Within HSE06 ΔSCF on r2SCAN+rVV10 geometries, a C atom (bonded to 3 H and N; one of 4 alike) of gaseous tetrakis(ethylmethylamido)tin (Sn(NEtMe)4) (isolated molecule) is found to have a binding energy E<sub>b</sub> of the carbon 1s level with respect to the vacuum level on a scale anchored to one measured peak of 290.86 eV and a ΔE<sub>B</sub>(C 1s) relative to C bound to 4 H in CH<sub>4</sub>(g) of 0.02 eV.
Within optB88-vdW//rev-vdW-DF2, the loss of one H atom from adsorbed CH<sub>2</sub>CHCH to the Co(0001) surface, leaving CHCHCH* and H* (remark: not checked against measurements) is found to have a ΔE<sub>rxn</sub> (species adsorbed separately) of -0.07 eV.
The V_C–H complex in hexagonal AlV<sub>2</sub>C in P6<sub>3</sub>/mmc (H in 6-fold V coordination) was studied in r2SCAN+rVV10 on rescaled r2SCAN geometries (remark: not checked against measurements), where its E<sub>b</sub> of interstitial H to the vacancy (no ZPE, E<sub>b</sub> > 0 for attraction) equals 1.21 eV and its vacancy trap binding energy for the hydrogen interstitial (attraction positive, r2SCAN ZPVE included) equals 1.21 eV.
An O atom (bonded to 3 Ga at 1.80 to 1.94 Å) in amorphous In-Ga-Zn oxide (In:Ga:Zn = 2:3:1) (defect-free, quenched sample 2) was studied in r2SCAN with semicore states (remark: such values missed their lab check; a learned potential made the glass), where its C_Q(¹⁷O) equals 5.17 MHz.
strontium-doped HfO<sub>2</sub>, monoclinic P21/c polymorph, 3.12% cation-site substitution, 1.56% of O sites vacant as compensation (in-plane cell vectors of the polar phase's (001) plane scaled by +3% biaxial strain, own orientation of lowest energy, one special quasi-random Hf<sub>31</sub>SrO<sub>63</sub> cell) was studied in HSE06 on r2SCAN+rVV10 geometries (remark: not checked against measurements), where its energy relative to the polar orthorhombic Pca2_1 film equals -109.5 meV per formula unit.
Within a collision-limit estimate on ωB97M-V//PBE0-D3(BJ), the gas-phase reaction Mo(CO)5(OH2) → Mo(CO)5 + H2O (remark: not checked against measurements) is found to have a log₁₀ of the upper-bound high-pressure-limit rate coefficient in s⁻¹ at 200 °C of 8.1, a log₁₀ of the upper-bound high-pressure-limit rate coefficient in s⁻¹ at 300 °C of 9.5 and a log₁₀ of the upper-bound high-pressure-limit rate coefficient in s⁻¹ at 400 °C of 10.5.
A Cl atom (bonded to Si and Co of the surface) of reacted Si2Cl6 (split into Cl5Si2 (on Co) and Cl (on Co and Si)) on (111)-oriented CoSi<sub>2</sub> with a bare surface ending in the atomic planes Si, Co, Si (surface concentration Γ = 0.91 nm⁻²) was studied in r2SCAN ΔSCF on r2SCAN+rVV10 geometries (remark: not checked against measurements; other products may be lower), where its chemical shift of the chlorine 2p3/2 binding energy relative to chlorine bonded to silicon in Si<sub>2</sub>Cl<sub>6</sub> vapour, corrected by adding the work function of the adsorbate-free surface equals -2.44 eV, its Cl 2p3/2 CLS in the initial-state approximation, relative to Cl bonded to Si in gas-phase Si<sub>2</sub>Cl<sub>6</sub>, after addition of the adsorbate-free slab's work function equals 0.45 eV and its Cl 2p3/2 BE shift due to final-state effects, referenced to Cl bound to Si in Si<sub>2</sub>Cl<sub>6</sub> vapor (WF of the adsorbate-free surface added to the BE) equals -2.89 eV.
Within r2SCAN with semicore states, an O atom (bonded to 2 In, 1 Ga and 1 Zn at 1.87 to 2.50 Å) in low-density amorphous InGaZnO<sub>4</sub> (5.53 g/cm³) (pristine structure from quench run 6) (remark: such values missed their lab check; a learned potential made the glass) is found to have a C_Q(¹⁷O) of -2.84 MHz.
an O vacancy in amorphous Ga-Zn oxide (Ga:Zn = 5:1) (174-atom sample no. 3) was studied in HSE06 (remark: a learned potential made the glass; not checked against measurements; corrected for the glass's own relaxation), where its activation energy for long-range migration out of the deepest trap site, charge +2 equals 1.56 eV.
Al on Sn's site in rutile SnO2 in P42/mnm (charge -1, no free-carrier scattering, 1e20 defects/cm³, averaged over directions) was studied in r2SCAN + T-matrix and Boltzmann transport (remark: this method missed its lab check on dopants that give free carriers; the defect's scattering is probably a little low), where its lattice thermal conductivity at 300 K with defect scattering from force-constant changes only equals 40.3 W m⁻¹ K⁻¹.
Within PBE0-D3(BJ)//ωB97X-D3(BJ), gaseous HfMe3 (name: trimethylhafnium) (remark: not checked against measurements) is found to have a VIE of 6.55 eV, an adiabatic IE of 6.17 eV, a vertical electron affinity of 0.30 eV, an EA_ad of 0.38 eV and a negative-ion vertical detachment energy of 0.41 eV.
Within r2SCAN, an O atom (bonded to 2 In and 1 Zn; 3.55 Å from the defect) at an O vacancy holding two H (charge 0; as two H on metals; the missing O was bonded to 1 In, 1 Ga and 2 Zn; nearest metals Ga at 1.9 Å, Zn at 2.1 Å, Zn at 2.1 Å, In at 2.4 Å and Zn at 3.3 Å) in amorphous In-Ga-Zn-O (In:Ga:Zn = 2:1:3) (remark: not checked against measurements; a learned potential made the glass; with the core hole its sign may differ) is found to have an initial-state oxygen 1s core-electron binding energy minus its mean value in the film without defects of -0.68 eV and an initial-state chemical shift of the O 1s XPS binding energy from the same atom's defect-free value of -0.13 eV.
Within r2SCAN+rVV10, the band of the Ge-H stretch of GeH bonded to Ge and two Si (one mode per cell) at the reacting site after the step Si2H6(g) → Si2H5* + H* (at two bonded surface atoms (bare Ge and bare Ge)) on otherwise H-covered Si(110) (1.3 nm² cell) (remark: the product may have lower forms) is found to have a mean bond distance of the stretching bonds of 1.542 Å and an interatomic force constant along the bond axis, from the Cartesian Hessian of 14.7 eV/Å².
Hf<sub>0.5</sub>Zr<sub>0.5</sub>O<sub>2</sub> in the tetragonal P42/nmc structure with La replacing 12.5% of the cations, charge-balanced by vacancies on 3.12% of the O sites (in-plane cell vectors of the polar phase's (111) plane scaled by 0% biaxial strain, own orientation of lowest energy, one special quasi-random Hf<sub>14</sub>Zr<sub>14</sub>La<sub>4</sub>O<sub>62</sub> cell) was studied in LDA (remark: the same calculation in r2SCAN+rVV10 missed its lab check; the tetragonal cell is distorted, and is tetragonal only on average), where its ε<sub>r</sub>^S (static, mean) equals 29.7, its strain-clamped static relative permittivity normal to the film, c axis at about 55° to the normal equals 30.1, its smallest principal value of ε<sub>r</sub>^S (static) equals 26.4, its intermediate principal component of the static permittivity tensor (clamped) equals 29.1 and its ε<sub>max</sub>^S (static, largest principal value) equals 33.5.
The reaction [C4H9S]* + MoCl5 → Cl* + [C4H9S]MoCl4 at a full inhibitor layer of butanethiol (bound by BuSH + OH* → C4H9S* + H2O; 5.7 per nm²) on model of the native oxide film on cobalt, wurtzite CoO(0001) with bridging OH at a surface density of 5.7 nm⁻² (cell footprint 1.40 nm²) was studied in r2SCAN+rVV10 (remark: not checked against measurements; in the adsorbed product the ligand only bridges to the surface; its electronic state is in doubt; other bonds change too), where its energy of the adsorbed products relative to the separated reactants equals 0.70 eV.
Within RPBE on rescaled r2SCAN geometries, a free-standing 0.99 nm thick (110) film of CuAl2 in I4/mcm (9 atomic layers, both faces Al-terminated and cut 1.35 Å above the next Al layer, with 4.9 N atoms/nm² adsorbed in an ordered layer on the top face, 300 K, current along [001]) (remark: not checked against measurements) is found to have a ballistic conductance per width G/W at -0.2 eV relative to the Fermi level of 6.23 G₀/nm, a ballistic conductance per width G/W at -0.1 eV relative to the Fermi level of 7.10 G₀/nm, a ballistic conductance per width G/W at +0.1 eV relative to the Fermi level of 7.10 G₀/nm and a ballistic conductance per width G/W at +0.2 eV relative to the Fermi level of 7.15 G₀/nm.